First-principles data

Calculations on B20 RuGe with DFT-PBE yield a formation energy of -0.26 eV per atom. With RPA, we obtain for NaCl-type LaSe (using the r2SCAN-rVV10 relaxed structure) a formation energy of -2.11 eV per atom. In the lab, it shows a formation enthalpy of -398.5 kJ/mol (298.15 K, derived from measured atomisation enthalpy, Knudsen effusion mass spectrometry).